Calculated properties

1. C [Fd-3m, cubic], Si_C–Mg_C, charge -1, spin 1/2, about Cs symmetry, nucleus: C with 4 C at 1.51 to 1.55 Å, 4.41 Å from the atom with the most spin, mean of 2 alike: HSE smallest-magnitude principal component of the carbon-13 HFC tensor 12.5 MHz, middle principal component of the carbon-13 HFC tensor (ordered by magnitude) 12.7 MHz, largest-magnitude principal component of the carbon-13 HFC tensor 15.8 MHz, core-polarization contribution to the ¹³C isotropic hyperfine coupling constant -0.50 MHz
2. 4H-SiC [P63mc], interstitial Pt, 4H polytype, charge -1, spin 1/2, about C1 symmetry, nucleus: C with 4 Si at 1.81 to 1.89 Å, 1.81 Å from the atom with the most spin: HSE smallest-magnitude principal component of the carbon-13 HFC tensor 26.7 MHz, middle principal component of the carbon-13 HFC tensor (ordered by magnitude) 27.1 MHz, largest-magnitude principal component of the carbon-13 HFC tensor 39.6 MHz, core-polarization contribution to the ¹³C isotropic hyperfine coupling constant -3.23 MHz